galena (PbS), lead-site ruthenium, on 1 of 16 sublattice sites
functional: r2SCAN-L
remark: doubtful: it includes the strain energy of another functional's geometry
energy of substitution: 2.87 eV

Bi2RhY [P4/nmm, No. 129]
functional: r²SCAN
electronic density of states near the Fermi level (within about 0.2 eV): 0.656 states/eV per atom

Zn6Cu4PdNi [I4/mmm, No. 139]
functional: LDA
mean atomic volume: 11.9 Å³/atom

KAs2 [C2/m, No. 12]
functional: GGA-PBEsol
ΔEf: -0.32 eV atom⁻¹
experiment: KAs2 (phase not stated): formation enthalpy -127.2 kJ/mol (298 K)

Ag2AsS3 [Cm, No. 8], sulfur-site selenium (next to 2 Ag and 2 As), on 1 of 15 sublattice sites
functional: r²SCAN
remark: doubtful: the cells may differ in a second way, such as a distortion that only some of them made, so their differences needn't come from the stated change
average distance from the dopant site to its 4 nearest neighbors: 2.641 angstrom

Sc4CaSe5 [C2/m, No. 12]
functional: LDA
electronic density of states near the Fermi level (within about 0.4 eV): 0.485 states/eV per atom

wurtzite MgTe [P63mc], Rh substituting for Mg, 1 in 18
functional: r2SCAN+D3(BJ)
energy of substitution: 3.40 eV

ThFr2I6 [P-3m1, No. 164]
functional: PET-MAD-S 1.6+D3(BJ) (machine-learned potential)
mean atomic volume: 49.0 Å³/atom